{"compound": "Al6SO2Se6", "space_group": "Imm2", "method": "PBEsol", "energy relative to the composition-weighted average of Al2SSe2 and Al2OSe2 in their Imm2 forms [meV per atom]": 1.627}